Simulation summary

HfO2 (Pca21), Mg on Hf's site next to interstitial H, charge 0, spin 1/2, about C1 symmetry, nucleus: H with 1 O at 0.98 Å, 1 Mg at 2.16 Å and 1 Hf at 2.52 Å, part of the defect, 2.99 Å from the atom with the most spin by DD-PBE0 on HSE06 geometries (remark: this charge is never the stable one; the electron may be partly the host's own) => isotropic ¹H HFCC a_iso -0.24 MHz, ¹H dipolar hyperfine coupling T (A∥ = a_iso + 2T) 2.32 MHz, N↑ − N↓ in the atom's Voronoi cell 0.000 electrons
theta-alumina, Hf–H defect pair (Hf_Al–H_i), charge +1, spin 1/2, on the Al site with 6 O at a mean 1.93 Å, about Cs symmetry, nucleus: H with 1 O at 1.09 Å and 1 Hf at 2.48 Å, part of the defect and with the most spin by DD-PBE0 on HSE06 geometries (remark: this charge is never the stable one) => isotropic ¹H HFCC a_iso 124 MHz, ¹H dipolar hyperfine coupling T (A∥ = a_iso + 2T) 27.3 MHz, N↑ − N↓ in the atom's Voronoi cell 0.350 electrons